DFT results

## Ru [P6₃/mmc], Ir replacing Ru at the peak of the γ-surface path for a 1/3[1̄21̄0] displacement on (101̄0)
r2SCAN results
remark: not checked against measurements; the reference site may not be converged
E_seg at the site nearest the fault plane, negative for binding: -0.015 eV

## CoSi(100) slab with one H atom substituted at the Si site 3.0 Å below its Co/Si-terminated surface, H sits at the side of the vacancy, whose formation is included
BEEF-vdW on rescaled rev-vdW-DF2 geometries results
remark: the same calculation in rev-vdW-DF2 missed its lab check on pure metals
energy of segregation from the corresponding site 4.4 Å deep to this site (negative if favorable): 0.01 eV